Calculated properties

When trigonal Ni2Zn2Ge (P-3m1, #164) is calculated with AM05, the calculated electronic band gap is 0.0 eV.
We ran SevenNet-0 (machine-learned potential) on MgGa2Se4 (I-4) and found that its elastic constant C44 is 24.64 GPa, its Γ-point frequency of the computational cell's topmost phonon branch is 251.7 cm^-1, its Voigt-Reuss-Hill Poisson ratio ν_VRH is 0.277, its longitudinal acoustic velocity (polycrystalline average) is 3.608 km/s, its speed of sound (shear waves, polycrystal) is 2.004 km/s and its Debye temperature from elastic constants is 223.7 K.
When tetragonal ZnIn2GeN4 (I-42m, #121) is calculated with r2SCAN, the volume per atom is 13 Å³ per atom.
When cubic Cs3NaS (Pm-3m, #221) is calculated with B3PW91, the calculated electronic band gap is 1.2 eV.